First-principles data

At the r²SCAN level, Mg2NiO4 (space group P4_122) shows an atomic volume of 9.9 Å^3/atom.

At the r²SCAN+rVV10 level, Sc4TeSe5 (space group Fdd2) shows a formation energy per atom of -1.88 eV/atom.

According to the study of a defect in HSE06 (on r²SCAN's structures), the Zr_Y defect in O8PTaY2 (space group I-4m2) has a HSE06 dopant donor ionization energy E_C − E_D of 0.79 eV, a defect acceptor ionization energy E_A − E_V calculated with HSE06 of 5.74 eV and a deepest defect transition level measured from the nearer of the VBM and CBM (HSE06) of 0.79 eV.

According to r²SCAN+rVV10, BeC2Y2 (space group I4/mmm) has a modulus of rigidity (G) of 46 GPa and an E-modulus of 122 GPa.

At the DFT-LDA level, BePd3Pt3Sb2 (space group P-62m) shows a D_calc of 13.99 g/cm3, a ΔE vs. competing phases of 37 meV per atom and an electronic DOS g(E_F) of 0.25 per eV per atom.

According to r²SCAN, the (001) surface of Mg5Pd2Pt4Tl (space group P4/mmm) (remark: on (001), S next to Tl, H to Pd) has an E_ads(dissociated H2S, adjacent fragments, r2SCAN) of -0.51 eV.

According to r²SCAN, AlAs4LiSi2 (space group Pc) has a bulk modulus of 64 GPa.

At the r²SCANh level, BeN2Zr (space group P3m1) shows a formation energy per atom of -1.39 eV/atom.